Relaxed structures from a DFT study of these cases:
- cleavage on the (0001) plane of PtCoO2 (R-3m); delafossite structure
- the (0001) surface of PtCoO2 (R-3m); delafossite structure, cut between atomic planes 2.00 Å apart, with O outermost on one side and Pt on the other

They can include metastable forms, forms that only their symmetry keeps from distorting, and reference structures, such as a clean host or a free molecule. Many lattices were held, and may come from another functional. Learned potentials proposed many of the starting structures, and made any amorphous part.

The crystal (PtCoO2), relaxed in r2SCAN with the lattice free:
{"group": "R-3m", "cell": {"a": 2.823, "c": 17.803}, "sites": [["Co", "3b", 0, 0, 0.5], ["O", "6c", 0, 0, 0.1123], ["Pt", "3a", 0, 0, 0]]}

A slab (3 Co, 6 O and 3 Pt atoms), relaxed in r2SCAN with the first 4 atoms held:
12
Lattice="2.8228 0 0 1.4114 2.4446 0 0 0 28.3" pbc="T T F"
Pt 2.823 1.63 12.184
O 2.823 1.63 14.184
Co 1.411 0.815 15.152
O 0 0 16.12
Pt 1.411 0.815 6.167
O 1.411 0.815 8.242
Co 0 0 9.206
O 2.823 1.63 10.182
Pt 0 0 18.136
O 0 0 20.125
Co 2.823 1.63 21.128
O 1.411 0.815 22.011

A slab (3 Co, 6 O and 3 Pt atoms, net moment 0.6 μB), relaxed in r2SCAN with the first 4 atoms held:
12
Lattice="2.8228 0 0 1.4114 2.4446 0 0 0 28.3" pbc="T T F"
Pt 2.823 1.63 12.184
O 2.823 1.63 14.184
Co 1.412 0.815 15.152
O 0 0 16.12
Pt 1.401 0.821 6.113
O 1.406 0.818 8.253
Co 2.818 0.003 9.207
O 2.818 1.633 10.186
Pt 1.414 2.444 18.133
O 1.417 2.442 20.124
Co 2.829 1.627 21.127
O 1.418 0.812 22.009

The crystal (PtCoO2), relaxed in PBEsol with the lattice free:
{"group": "R-3m", "cell": {"a": 2.81, "c": 17.712}, "sites": [["Co", "3b", 0, 0, 0.5], ["O", "6c", 0, 0, 0.1122], ["Pt", "3a", 0, 0, 0]]}

The crystal (PtCoO2), relaxed in RPBE with the lattice free:
{"group": "R-3m", "cell": {"a": 2.881, "c": 18.02}, "sites": [["Co", "3b", 0, 0, 0.5], ["O", "6c", 0, 0, 0.1123], ["Pt", "3a", 0, 0, 0]]}
